orthorhombic B4CrGd (Pbam), (010) facet; r²SCAN+rVV10; vacuum work function: 4.11 eV
monoclinic HfO4W (C2/m); HSE06; calculated bandgap: 0.93 eV
Sr2LaIrO6 (R-3); r2SCAN; mean atomic volume: 14.8 Å3/atom
hexagonal MnPd5 (P-62m); r2SCAN; crystal density: 10.83 g/cm³; energy above the convex hull of competing phases: 30 meV per atom; E_coh per atom: 4.18 eV atom⁻¹; DOS(EF): 0.76 per eV per atom